First-principles data

We ran r²SCAN on strontium replacing barium in Ba2IrCuO6 (I4/m, tetragonal) (1 in 6) (remark: not the ground state; doubtful: two programs disagree under PBEsol) and found that its density of states within about 0.4 eV of the Fermi energy is 0.330 states/eV per atom, its spin polarisation in the vicinity of the Fermi level is 51.13 %, its net spin magnetisation per cell is 11.74 Bohr magnetons and its maximum local spin moment is 1.289 Bohr magnetons. We ran PET-OMat-S (machine-learned potential) on Co2Pt2Ni7 (C2/m, monoclinic) and found that its GH is 86.47 GPa, its VRH Young's modulus is 227.2 GPa, its ν_VRH is 0.314, its vL (polycrystal) is 5.200 km s⁻¹, its polycrystalline transverse sound velocity is 2.708 km s⁻¹ and its Debye characteristic temperature from elastic data is 396.7 K. We ran EAM (force field) on CoPt2Ni3 (P3m1, trigonal) (remark: without LO-TO splitting) and found that its highest Γ-point phonon frequency is 296 1/cm. We ran HSE on a (101)-oriented surface of Ta4Nb5Rh (P4/mmm, tetragonal) (9.6 Å film) and found that its theoretical band gap is 0.00 eV. When selenium replacing tellurium in rock-salt indium monotelluride (1 in 16) is calculated with r²SCAN, the lattice constant a is 6.210 Å, the average of the 6 shortest interatomic distances from the doping site is 3.014 Å and the relative variation of the volume per atom is -0.990 %. We ran r²SCAN on gold replacing palladium in La2Pd2Pb (P4/mbm, tetragonal) (1 in 12) and found that its density of states within about 0.4 eV of the Fermi energy is 0.554 states/eV per atom. When the (11-20) surface of NiGeO3 (R-3) (9.9 Å film) is calculated with r²SCAN+rVV10, the conduction band minimum below the vacuum level is 5.23 eV. We ran MS-PBEl on a (11-20)-oriented surface of InAuCuBi (P3m1, trigonal) (6.5 Å film) and found that its theoretical band gap is 0.00 eV. We ran DFT-LDA on Ir substituting for Sn (6-fold site) in Sn3O4 (P21/c) (1 in 12) and found that its net spin magnetisation per cell is 1 Bohr magnetons and its maximum local spin moment is 0.590 Bohr magnetons. We ran r²SCAN on a neutral carbon self-interstitial in Zr2TiMoC4 (R3m, rhombohedral) (32-atom cell) and found that its maximum host-atom displacement is 0.575 Å. We ran TM on a (001)-oriented surface of Y4Ge2N (I4/mmm, tetragonal) (22.6 Å film) (remark: doubtful: it includes the strain energy of another functional's geometry) and found that its surface energy σ is 0.97 J/m². When nickel replacing aluminum (next to 8 Al and 4 Ti) in TiAl2 (I4_1/amd, tetragonal) (1 in 16) is calculated with DFT-LDA, the density of states within about 0.4 eV of the Fermi energy is 0.476 states/eV per atom. When V2MoGe6 (C222) is calculated with HSE12s, the density of states within about 0.2 eV of the Fermi energy is 0.276 states/eV per atom. When Co7ReFe8 (Cmmm) (middle pair) is calculated with r²SCAN+rVV10, the density of states within about 0.4 eV of the Fermi energy is 0.468 states/eV per atom, the spin polarisation in the vicinity of the Fermi level is -24.90 %, the net spin magnetisation per cell is 73.45 Bohr magnetons and the maximum local spin moment is 3.161 Bohr magnetons. When hafnium replacing titanium (site 4 of 5) in Ti5VC2N4 (Cm, monoclinic) (1 in 15) is calculated with DFT-LDA, the density of states within about 0.4 eV of the Fermi energy is 0.381 states/eV per atom. When CoPd2Ni2 (I4/mmm) is calculated with GGA-PBEsol, the density of states within about 0.4 eV of the Fermi energy is 1.319 states/eV per atom, the spin polarisation in the vicinity of the Fermi level is -65.42 % and the maximum local spin moment is 1.941 Bohr magnetons. We ran r²SCAN on a neutral fluorine interstitial defect in MgV2ZrO6 (R3, rhombohedral) (40-atom cell) and found that its maximum host-atom displacement is 0.225 Å. When silicon replacing aluminum (site 1 of 2) in aluminum titanate (Cmc2_1, orthorhombic) (1 in 12) is calculated with HSE, the theoretical largest gap near EF is 3.743 eV, the theoretical occupied-unoccupied gap is 1.048 eV, the net spin magnetisation per cell is 1 Bohr magnetons and the maximum local spin moment is 0.839 Bohr magnetons. When the (101) surface of SrNi2Ge2 (I4/mmm) (3.8 Å film) is calculated with r²SCAN, the surface energy σ is 1.04 J/m². We ran HSE on K2AuI2Br3 (P1) (remark: doubtful) and found that its mh* (harmonic average over directions) is 0.279 m0. We ran r²SCAN on Ti6N5 (C2/m, monoclinic) and found that its density of states within about 0.4 eV of the Fermi energy is 0.409 states/eV per atom. When a film, in (10-10) orientation, of LiLaAg2P2 (about 15 Å thick (on the ordered crystal's own axes), with In for the outermost Ag) is calculated with GGA-PBEsol, the density of states within about 0.2 eV of the Fermi energy is 0.224 states/eV per atom. When a (11-20)-oriented surface of Pt2NiCu5 (R3m, rhombohedral) (6.6 Å film) is calculated with r²SCAN, the surface energy σ is 1.92 J/m². We ran PET-OMat-S (machine-learned potential) on a neutral antimony vacancy in K2AuSb (Cmcm, orthorhombic) (32-atom cell, from the pure elements) and found that its formation enthalpy is 2.16 eV. We ran SevenNet-0 (machine-learned potential) on Hf2Ni2Ga (P4/mbm) (remark: without LO-TO splitting) and found that its highest Γ-point phonon frequency is 236 1/cm. We ran GGA-PBEsol on Sc4PS4 (I4/m, tetragonal) and found that its softest optical mode frequency at q = 0 (negative if unstable) is 136.6 1/cm. When a (100)-oriented surface of Cd3SnSe4 (I-42m, tetragonal) (6.2 Å film) is calculated with GGA-PBEsol, the surface energy σ is 0.55 J/m². We ran AM05 on Zr5Ni4Al (P4/m, tetragonal) and found that its density of states within about 0.4 eV of the Fermi energy is 0.799 states/eV per atom. We ran HSE on a (010)-oriented surface of In3GaP3Sb (Amm2, orthorhombic) (8.4 Å film) and found that its E_vac − E_VBM is 4.89 eV. When a (0001) film of Ru4Co (about 11 Å thick ({111} on the underlying cubic axes), with Cu for the outermost Ru) is calculated with HISS, the theoretical band gap is 0.00 eV. We ran GGA-PBEsol on YSc2Al3N6 (P2/m, monoclinic) and found that its me* is 0.26 m0. We ran DSH on BaSb2B2O7 (R32, rhombohedral) and found that its theoretical largest gap near EF is 4.497 eV and its theoretical occupied-unoccupied gap is 4.497 eV.